Computed values

Ta2ZnGa2Al3 (P-4m2); r2SCAN meta-GGA; electrons per atom (filled shells, Ga 4p): 2.5; band centre from the Fermi level (filled shells, Ga 4p): -3.74 eV; electrons per atom (filled shells, Al 3p): 2.1; band centre from the Fermi level (filled shells, Al 3p): -4.20 eV
V<sub>2</sub>NbO<sub>6</sub> (#1); r²SCAN+U; electrons per atom (filled shells, Nb 4d): 2.5; band centre from the valence band top (filled shells, Nb 4d): -5.36 eV; electrons per atom (filled shells, V 3d): 3.0; band centre from the valence band top (filled shells, V 3d): -3.09 eV; electrons per atom (filled shells, O 2p): 4.9; band centre from the valence band top (filled shells, O 2p): -4.30 eV
TaURbS<sub>6</sub> (#149); r²SCAN+rVV10; electrons per atom (filled shells, Rb 4p): 6.0; band centre from the valence band top (filled shells, Rb 4p): -9.75 eV; electrons per atom (filled shells, U 6d): 2.9; electrons per atom (filled shells, U 5f): 2.8; band centre from the valence band top (filled shells, U 5f): -1.02 eV; electrons per atom (filled shells, Ta 5d): 3.5
AlNi<sub>5</sub>Sc<sub>2</sub>B<sub>2</sub> (#127); r2SCAN meta-GGA; electrons per atom (filled shells, B 2p): 2.8; band centre from the Fermi level (filled shells, B 2p): -4.41 eV
WCsOBr<sub>4</sub> (#5); r²SCAN+U+rVV10; electrons per atom (filled shells, Cs 5p): 6.0; band centre from the valence band top (filled shells, Cs 5p): -7.29 eV; electrons per atom (filled shells, W 5d): 3.7; band centre from the valence band top (filled shells, W 5d): -3.88 eV; electrons per atom (filled shells, O 2p): 4.7; band centre from the valence band top (filled shells, O 2p): -4.76 eV
TiCu<sub>3</sub>S<sub>4</sub> (#215); r2SCAN meta-GGA; electrons per atom (filled shells, Cu 3d): 9.6; band centre from the Fermi level (filled shells, Cu 3d): -2.13 eV; electrons per atom (filled shells, Ti 3d): 2.6; band centre from the Fermi level (filled shells, Ti 3d): -2.48 eV; electrons per atom (filled shells, S 3p): 4.8; band centre from the Fermi level (filled shells, S 3p): -3.53 eV
tetragonal RDP; r2SCAN meta-GGA; electrons per atom (filled shells, Rb 4p): 6.0; band centre from the valence band top (filled shells, Rb 4p): -7.95 eV; electrons per atom (filled shells, H 1s): 0.4; band centre from the valence band top (filled shells, H 1s): -7.14 eV; electrons per atom (filled shells, P 3p): 1.1; band centre from the valence band top (filled shells, P 3p): -4.70 eV
CuPt<sub>2</sub>La<sub>2</sub> (#12); r2SCAN meta-GGA; electrons per atom (filled shells, Cu 3d): 9.7; band centre from the Fermi level (filled shells, Cu 3d): -3.05 eV